1. second structural variant of the Σ9(114) W boundary with Cl segregated to the spacious substitutional site: r²SCAN (VASP, on a learned potential's structure, cutoff ev: 450, mesh ang: 32, semicore: True) segregation energy per defect -2.33 eV